AuGaMn (space group Immm) | r2SCAN | total DOS at the Fermi energy calculated with SOC: 0.25 per eV per atom
La5Te4Tl (space group I4/m) | r²SCAN+rVV10 | total DOS at the Fermi energy calculated with SOC: 0.48 per eV per atom
Au3Ba2CuSb4 (space group P-4m2) | r²SCAN+rVV10 | total DOS at the Fermi energy calculated with SOC: 0.34 per eV per atom
Mg2NiIrAs2 (space group Ibam) | r2SCAN | total DOS at the Fermi energy calculated with SOC: 0.38 per eV per atom
Au6CaMg (space group P4/mmm) | r2SCAN | total DOS at the Fermi energy calculated with SOC: 0.35 per eV per atom
TaAgAl2 (space group P4/mmm) | r2SCAN | total DOS at the Fermi energy calculated with SOC: 0.25 per eV per atom
ClCs2Te (space group Cmcm) | r²SCAN+rVV10 | total DOS at the Fermi energy calculated with SOC: 0.12 per eV per atom
GaPTe2Y4 (space group P2/m) | r²SCAN+rVV10 | total DOS at the Fermi energy calculated with SOC: 0.23 per eV per atom
Ho2Se4Yb (space group Pnma) | r²SCAN+rVV10 | total DOS at the Fermi energy calculated with SOC: 0.71 per eV per atom
Ca3Au7Si4 (space group C2/m) | r2SCAN | total DOS at the Fermi energy calculated with SOC: 0.31 per eV per atom
Co6CuPt12 (space group R-3) | r2SCAN | total DOS at the Fermi energy calculated with SOC: 0.82 per eV per atom | cohesive energy including spin-orbit coupling: 5.01 eV per atom
Na2ScIrO6 (space group I4/m) | r2SCAN | total DOS at the Fermi energy calculated with SOC: 0.42 per eV per atom | cohesive energy including spin-orbit coupling: 4.80 eV per atom